DFT results

SnS-type SnSe monolayer, ε_xx = ε_yy = -4%, non-polar configuration with a and b of the polar phase
functional: DFT (PBEsol)
remark: not checked against measurements; it has no polar well
energy relative to the polar form: 0.00 meV per 4-atom cell

SnS-type GeS monolayer, at -2% strain along the armchair axis with the other axis held, in a form with the polar displacement turned along the zigzag axis, on the polar form's lattice
functional: r2SCAN meta-GGA
remark: not checked against measurements
energy relative to the polar form: 861.16 meV per 4-atom cell

SnS-type GeSe monolayer, at -2% strain along the zigzag axis with the other axis held, in a form with the polar displacement turned along the zigzag axis, on the polar form's lattice
functional: DFT (PBEsol)
remark: not checked against measurements
energy relative to the polar form: 28.06 meV per 4-atom cell